DFT results

- hexagonal MoHfN2(11-20) surface (space group P-6m2, #187), 9.0 Å thick: DFT-PBEsol electron work function 3.0 eV
- white tin (tin), (100)-oriented surface, 8.9 Å thick: DFT (LDA) electron work function 4.5 eV; vs expt.: work function = 4.4 eV ((100) face)
- orthorhombic Cs4PF(100) surface (space group Pmn2_1, #31), 8.5 Å thick: DFT-PBEsol (remark: doubtful) electron work function 1.8 eV
- orthorhombic IrTaSi2(100) surface (space group Pmn2_1, #31), 8.3 Å thick: DFT (LDA) electron work function 5.0 eV
- nickel gallium sulfide (NiGa2S4), V_{Ga} (q = 0) defect in a sheet, 28 atoms/cell: DFT-PBE (remark: doubtful) electron work function 6.2 eV
- dhcp palladium(0001) surface, 15.8 Å thick: optB88-vdW electron work function 5.5 eV; vs expt.: Pd (Fm-3m): work function = 5 eV (photoelectric)
- orthorhombic WIrO5(010) surface (space group Amm2, #38), 9.8 Å thick: DFT-PBE electron work function 5.0 eV
- trigonal NbZr2C2N(10-10) surface (space group P-3m1, #164), 8.4 Å thick: r2SCAN+SOC electron work function 3.7 eV